{"formula": "Be3 Co5 Ge1 Si1", "sg": "R3m, #160", "xc": "a learned potential, Reuss's bound at 300 K, on a structure that the potential relaxed and DFT didn't", "MLIP-predicted bulk modulus (Reuss average) at 300 K [GPa]": 201.1}
{"formula": "Ni1 Ru1 Si4", "sg": "P4/mmm, #123", "xc": "DFT-r2SCAN", "density ρ [g/cm^3]": 5.43, "formation energy ΔE_cp relative to the most competing phases [meV per atom]": 104, "E_coh per atom [eV atom⁻¹]": 5.29, "total DOS at the Fermi energy [per eV per atom]": 0.34}
{"formula": "Al4 Ga1 P5", "sg": "R3m, #160", "xc": "r2SCAN+rVV10", "atomic volume [A^3/atom]": 20}
{"formula": "Mg2 P2 Zn1", "sg": "P3m1, #156", "xc": "r2SCANh", "computed bandgap [eV]": 1.8}